Computed values

DFT-r2SCAN predicts that NbIn2 (P4/mmm) has an electrons per atom (filled shells, Nb 4d) of 4.4, a band centre from the Fermi level (filled shells, Nb 4d) of -1.88 eV, an electrons per atom (filled shells, In 5s) of 1.0, a band centre from the Fermi level (filled shells, In 5s) of -5.96 eV, an electrons per atom (filled shells, In 5p) of 2.0 and a band centre from the Fermi level (filled shells, In 5p) of -3.15 eV. DFT-r2SCAN predicts that tetragonal Ti-Nb-Rh compound Ti₂NbRh₃ (P4/mmm) has an electrons per atom (filled shells, Ti 3d) of 2.8, a band centre from the Fermi level (filled shells, Ti 3d) of -2.93 eV, an electrons per atom (filled shells, Nb 4d) of 4.1, a band centre from the Fermi level (filled shells, Nb 4d) of -2.41 eV, an electrons per atom (filled shells, Rh 4d) of 8.3 and a band centre from the Fermi level (filled shells, Rh 4d) of -3.53 eV. r²SCAN+rVV10 predicts that trigonal RbNaTeBr₆ (P312) has an electrons per atom (filled shells, Rb 4p) of 6.0, a band centre from the valence band top (filled shells, Rb 4p) of -9.23 eV, an electrons per atom (filled shells, Te 5s) of 2.0, a band centre from the valence band top (filled shells, Te 5s) of -10.59 eV, an electrons per atom (filled shells, Te 5p) of 2.8 and an electrons per atom (filled shells, Br 4p) of 5.5. DFT-r2SCAN gives orthorhombic Mg-Pt compound MgPt₂ (Cmcm) an electrons per atom (filled shells, Pt 5d) of 9.2 and a band centre from the Fermi level (filled shells, Pt 5d) of -3.20 eV. DFT-r2SCAN predicts that TiPd5Ge (P4/mmm) has an electrons per atom (filled shells, Ge 4p) of 2.8 and a band centre from the Fermi level (filled shells, Ge 4p) of -4.44 eV. DFT-r2SCAN predicts that Ba2YO3F (P4/nmm) has an electrons per atom (filled shells, F 2p) of 5.8 and a band centre from the valence band top (filled shells, F 2p) of -3.67 eV. DFT-r2SCAN predicts that hexagonal strontium nickel zinc phosphide (Sr₂NiZn₂P₃) (P6₃/mmc) has an electrons per atom (filled shells, Ni 3d) of 9.0, a band centre from the Fermi level (filled shells, Ni 3d) of -1.39 eV, an electrons per atom (filled shells, Zn 3d) of 10, a band centre from the Fermi level (filled shells, Zn 3d) of -7.17 eV, an electrons per atom (filled shells, P 3p) of 4.7 and a band centre from the Fermi level (filled shells, P 3p) of -2.72 eV. r²SCAN+rVV10 gives monoclinic silver gold telluride (AgAuTe₂) (C2/m) an electrons per atom (filled shells, Ag 4d) of 9.8, a band centre from the Fermi level (filled shells, Ag 4d) of -4.68 eV, an electrons per atom (filled shells, Au 5d) of 9.6, a band centre from the Fermi level (filled shells, Au 5d) of -4.28 eV, an electrons per atom (filled shells, Te 5s) of 1.9 and a band centre from the Fermi level (filled shells, Te 5s) of -11.54 eV. DFT-r2SCAN gives orthorhombic Ba-La-Mg-Pt compound BaLaMg₄Pt₂ (Amm2) an electrons per atom (filled shells, Ba 5p) of 6.0, a band centre from the Fermi level (filled shells, Ba 5p) of -13.64 eV, an electrons per atom (filled shells, La 5d) of 2.6, a band centre from the Fermi level (filled shells, La 5d) of -1.86 eV, an electrons per atom (filled shells, La 4f) of 0.2 and a band centre from the Fermi level (filled shells, La 4f) of -1.52 eV. DFT-r2SCAN predicts that tetragonal ordered Hf₀.₅Ti₀.₅N (P4/mmm) has an electrons per atom (filled shells, Hf 5d) of 2.3, a band centre from the Fermi level (filled shells, Hf 5d) of -5.06 eV, an electrons per atom (filled shells, Ti 3d) of 2.5, a band centre from the Fermi level (filled shells, Ti 3d) of -3.51 eV, an electrons per atom (filled shells, N 2p) of 4.2 and a band centre from the Fermi level (filled shells, N 2p) of -5.60 eV. DFT-r2SCAN gives tetragonal vanadium tungsten silicide (V₅WSi₂) (P-4m2) an electrons per atom (filled shells, V 3d) of 4.0, a band centre from the Fermi level (filled shells, V 3d) of -1.56 eV, an electrons per atom (filled shells, W 5d) of 5.2, a band centre from the Fermi level (filled shells, W 5d) of -2.48 eV, an electrons per atom (filled shells, Si 3p) of 3.1 and a band centre from the Fermi level (filled shells, Si 3p) of -3.64 eV. DFT-r2SCAN predicts that hexagonal Ba-Ir-Ga compound Ba₂IrGa₃ (P6₃/mmc) has an electrons per atom (filled shells, Ba 5p) of 5.9, a band centre from the Fermi level (filled shells, Ba 5p) of -13.78 eV, an electrons per atom (filled shells, Ir 5d) of 8.2, a band centre from the Fermi level (filled shells, Ir 5d) of -2.28 eV, an electrons per atom (filled shells, Ga 4s) of 1.3 and a band centre from the Fermi level (filled shells, Ga 4s) of -5.93 eV.